formula & symmetry & system & theory & remark & result \\
\hline
ScCpCl adsorbed on Al/Sc-terminated Al3Sc(111) & - & - & r²SCAN+rVV10//rev-vdW-DF2 & the same calculation in rev-vdW-DF2 missed its lab check & formation energy (against Sc(s), CH4(g), HCl(g) and H2(g)) 1.52 eV \\
amorphous Al2O3 with 7.2 OH per 100 Å² of surface & - & reaction APTES → C9H22NO3Si* + H* (by N-H scission; APTES = (3-aminopropyl)triethoxysilane), 1.11 nm² cell & r²SCAN+rVV10 & not checked against measurements; one patch of a glass that a learned potential made; the slab has a lower form & reaction energy (from the separated reactants to the adsorbed products) -0.99 eV \\
transformation of H2O2 plus GeF2(GeH3)2 into H2O plus GeF2(GeH3)(OGeH3) under aqueous conditions & - & undissociated molecules at 1 mol/L in pure water, no explicit solvent & ωB97M-V/SMD//B3LYP-D4 & checked against only a few measurements & Gibbs energy of reaction at 25 °C -375.6 kJ/mol; electronic energy of reaction -391.1 kJ/mol \\
MoPt2 & Immm & - & LAK & not checked against measurements; the lattice has imaginary phonons at 295 K in one or more functionals & ballistic conductance per area (across the (111) plane) 1.06 ×10¹⁵ S/m²; ballistic conductance per area (mean over all planes) 0.888 ×10¹⁵ S/m² \\
SiCl3⁺ + NH3 + 2e⁻ channel in electron ionization of gas-phase SiCl3(NH3) & - & - & B2GP-PLYP-D3(BJ)//ωB97X-D3(BJ) & not checked against measurements & thermochemical threshold energy at 0 K 8.12 eV \\
decomposition of the SiF adsorbate to F and Si adatoms on rhodium (211) & - & - & r²SCAN+rVV10//rev-vdW-DF2 & not checked against measurements; the slab's lower magnetic state isn't used & reaction energy (each species adsorbed separately) 1.03 eV \\
clean Mo(110) & - & ordered monolayer of the phosphonic acid C12H24F3O3P (R-PO(OH)2 → RPO3H* + ½ H2, R = 12,12,12-trifluorododecyl), 4.09 molecules per nm², 2 per cell & rev-vdW-DF2 & this kind of calculation missed its lab check & monolayer thickness (from the uncoated surface's top atom to the molecules', not counting H) 15.1 Å \\
the reaction Co(iPr-dad)2(g) + Si2Cl6(g) → CoSi(s) + 4 CH3CHCH2(g) + SiCl2(g) + 4 HCN(g) + 4 HCl(g) & - & iPr-dad: 1,4-diisopropyl-1,4-diazabutadiene & RPBE//rev-vdW-DF2 & this method missed its lab check, putting depositions too far uphill & electronic reaction energy 8.15 eV; reaction free energy with each gas at 1 bar (200 °C) -1.58 eV; reaction free energy with each gas at 1 bar (300 °C) -3.37 eV; reaction free energy with each gas at 1 bar (400 °C) -5.15 eV \\
amorphous In-Ga-Zn oxide (In:Ga:Zn = 5:1:3) & - & O atom (of a hydroxyl; neighbours Ga at 1.90 Å (which has 4 O), Zn at 1.99 Å (4 O); H at 0.966 Å; 0.97 Å from the defect) at interstitial H (charge +1; as a hydroxyl; nearest metals Ga at 2.4 Å, Zn at 2.5 Å, Zn at 2.6 Å, Zn at 3.1 Å and Ga at 3.2 Å) & LAK ΔSCF on r²SCAN geometries & a learned potential made the glass; includes a lasting rearrangement of the glass; without the cell's charged background, about 0.2 eV higher per unit of positive charge & core-level O 1s binding-energy shift (relative to its element's mean in the defect-free film) 2.10 eV \\
dissociation of Mo(HF)NF2* into MoNF2* and HF* on Mo/N-terminated β-Mo2N(001) & - & - & optB88-vdW//rev-vdW-DF2 & this method puts whole depositions too far uphill & reaction energy (each species adsorbed separately) 0.13 eV \\
van der Waals stack of 4 WSe2 monolayers arranged as AbA/BcB/AbA/BcB & - & sites lettered from the bottom, anions in capitals & DFT (LDA) & not checked against measurements & valence band maximum relative to the vacuum above -5.113 eV; conduction band minimum relative to the vacuum above -4.089 eV \\
otherwise H-terminated 4H-SiC(0001) with bilayer steps & - & reaction BH2* → BH* + H* (decomposition of an adsorbed fragment; the group's H moves to a surface C atom that is two bonds from its site) at two neighbouring atoms of a step's edge (C-BH2 and bare C), 2.62 nm² cell & RPBE//r²SCAN+rVV10 & r2SCAN+rVV10 missed its lab check on barriers; other bonds change too & reverse barrier 1.42 eV \\
GaN in the flat-layer P6_3/mmc-type hexagonal structure (planarity imposed), with Zn on 16.7% and Si on 16.7% of cation sites & - & stress-free, one quasi-random Ga32Zn8Si8N48 cell & DFT (LDA) & the same calculation in HSE06 missed its lab check & theoretical band gap (counting any defect levels) 1.32 eV \\
R3m-phase InGaZnO4 doped on the In site at Si/(Si + In) = 11.1 at.% (1.4×10²¹ Si atoms/cm³) & - & crystal with Ga and Zn in separate layers, periodic array of neutral dopants, at the undoped r2SCAN lattice, no spin-orbit coupling & LAK on r²SCAN geometries & not checked against measurements & Fermi level above the conduction band edge 1.300 eV \\
zinc blende Si0.5Ge0.5 & - & C interstitial (C_i), an ordered alloy, charge 0, C2v symmetry, local vibrational mode: the 3rd highest of 3, mostly of atoms other than the defect's C & DFT (r2SCAN) & - & share of the mode's kinetic energy (on a Si 1.79 Å from the defect's C, the higher in share of 2 such) 0.44; share of the mode's kinetic energy (on a Si 1.79 Å from the defect's C, the lower in share of 2 such) 0.44; share of the mode's kinetic energy (on a Ge 1.84 Å from the defect's C) 0.07 \\
Sc-site vacancy at the Si-terminated surface of the CrB-type ScSi(110) slab & - & ideal cut, lowest-energy termination & RPBE & not checked against measurements; its lowest form is 2 × Si vacancy plus Sc vacancy plus 2 × Si adatom; a lower form of the defect may exist; uses lower magnetic states in which it wasn't relaxed; this ideal face wouldn't be stable in equilibrium & effective formation energy (against the bulk, stoichiometric crystal at 300 °C) 1.14 eV \\
gas-phase dissociation ZrH(NHMe)3⁻ → Zr(NHMe)3 + H⁻ & - & - & ωB97M-V//ωB97X-D3(BJ) & not checked against measurements; the ion is at best metastable & dissociation energy at 0 K 2.18 eV \\
wurtzite AlN with 12.5% Mg and 12.5% Ge on the cation sublattice & - & stress-free, one quasi-random Al36Mg6Ge6N48 cell, single domain & DFT (PBEsol) & not checked against measurements & piezoelectric constant e33 1.47 C/m²; piezoelectric constant e31 -0.60 C/m²; piezoelectric constant e15 -0.35 C/m²; piezoelectric constant e31,f of a clamped film -1.06 C/m² \\
the gas-phase dissociative ionization e⁻ + CHClBr → CClBr⁺ + H + 2 e⁻ & - & - & r²SCAN-D4//ωB97X-D3(BJ) & not checked against measurements & thermochemical threshold energy at 0 K 12.52 eV \\
interstitial H in amorphous Ga-Zn oxide (Ga:Zn = 1:5) & - & - & hybrid DFT (HSE06) & a learned potential made the glass; not checked against measurements & standard deviation over sites of the lowest single-hop barrier (charge +1, the proton moves to another O) 0.28 eV; standard deviation over sites of the lowest single-hop barrier (charge -1, H moves among the metals) 0.33 eV \\
ruthenium & - & Mg–vacancy pair moving on the Ru sublattice, path: the lowest for long-range travel & DFT (r2SCAN) & - & migration barrier 2.30 eV \\
shorted KNbO3-based FeCAP (P4mm phase, (001) orientation) with Rh(001) electrodes & - & 17 cation planes thick, ending in NbO2, fcc Rh strained to fit the film, abrupt single-domain model & LDA on r²SCAN+rVV10 geometries & not checked against measurements; sensitive to the k-mesh; carriers spilled into the film in r2SCAN+rVV10, so barriers and fields reflect a pinned band edge, not the interface & out-of-plane electric field in the film (negative if it opposes the polarization) -1.8 MV/cm \\
amorphous Ga2O3 (a-Ga2O3) & - & Ga atom (neighbours O at 1.84, 1.91, 1.97 and 2.01 Å; H at 1.71 Å; nearest metal Ga at 2.85 Å; 1.71 Å from the defect) at an O vacancy holding two H (charge +2; as one H on metal and a hydroxyl; the missing O was bonded to 3 Ga; nearest metals Ga at 1.8 Å, Ga at 1.9 Å, Ga at 2.4 Å, Ga at 3.1 Å and Ga at 3.5 Å) & LAK on r²SCAN geometries & such values missed their lab check; a learned potential made the glass; the sign means little, as η is near 1 & quadrupole coupling C_Q of ⁷¹Ga 14.1 MHz; field-gradient asymmetry η 1 \\
substitutional O atom in the top layer of Cu(110) & - & O relaxes off the site & rev-vdW-DF2 & metastable, as the impurity lies lower away from the site & height of O above the clean surface's top atoms 0.36 Å; displacement of O from the lattice site 1.95 Å; distance from O to the nearest Cu 1.88 Å; Bader charge of O -0.93 e; largest displacement of a host atom 0.18 Å \\
m-hafnium oxide & - & O–O complex (O_i–O_i), charge +1, at a 3-fold site of O, C1 symmetry & PBEsol at r²SCAN's lattice & - & bond length O-O (the shortest at the defect) 1.404 Å; bond length O-O (the 2nd shortest at the defect) 1.475 Å \\
elementary step Al(CH3)Cl* → Al(CH3)* + Cl* at the Al/Rh-terminated (110) surface of RhAl & - & - & harmonic transition-state theory on rev-vdW-DF2 & this method missed its lab check on barriers & log10 of the forward rate constant in s⁻¹ (200 °C) 11.8; log10 of the forward rate constant in s⁻¹ (300 °C) 11.9; log10 of the forward rate constant in s⁻¹ (400 °C) 12.0; log10 of the backward rate constant in s⁻¹ (300 °C, per site at unit coverages) 11.2 \\
Hf-substituted perovskite SrTiO3 (1 Hf on Ti sites per 4 formula units) & - & (001) film at +2% biaxial strain, space group P1 & r²SCAN+rVV10 & not checked against measurements; for one orientation of the dopants & strain energy relative to the stress-free cell 48.6 meV per formula unit; mean in-plane stress (positive if tensile) 4.7 GPa \\
aqueous-phase reaction of CH3COOH with Si(OH)(NH2)2(NHSiH3) to form Si(OH)(NH2)2(OC(O)(CH3)) and SiH3(NH2) & - & undissociated molecules at 1 mol/L in pure water, no explicit solvent & PBE0-D3(BJ)/SMD//B3LYP-D4 & checked against only a few measurements & Gibbs energy of reaction at 25 °C -21.2 kJ/mol \\
beta-Si3N4 & P63/m & interstitial C, net spin 0 μB at charge +2 and 1 μB at charge +1 & DD-r²SCAN & - & mass-weighted displacement ΔQ between the charge states (+2/+1) 4.11 amu^½ Å; largest displacement of an atom between the charge states (+2/+1) 0.54 Å \\
gas-phase reaction SnMe3(NCO) → SnMe3 + NCO & - & - & ωB97M(2)//PBE0-D3(BJ) & not checked against measurements & bond dissociation enthalpy at 298 K 414.6 kJ/mol \\
reaction Ir(C2H4)(Cp)* → Ir(Cp)* + C2H4* on Si-terminated IrSi(011) (axes b < a < c) & - & - & harmonic transition-state theory on r²SCAN+rVV10//rev-vdW-DF2 & the same calculation in rev-vdW-DF2 missed its lab check on barriers & log10 of the forward rate constant in s⁻¹ (200 °C) 7.1; log10 of the forward rate constant in s⁻¹ (300 °C) 8.0; log10 of the forward rate constant in s⁻¹ (400 °C) 8.7; log10 of the backward rate constant in s⁻¹ (300 °C, per site at unit coverages) -2.1 \\
monoclinic (P21/c) ZrO2 with Si on 6.25% of the cation sites and uncompensated vacancies on 1.56% of the O sites & - & stress-free, one quasi-random Zr30Si2O63 cell & hybrid DFT (HSE06) & not checked against measurements & theoretical band gap (counting any defect levels) 3.38 eV \\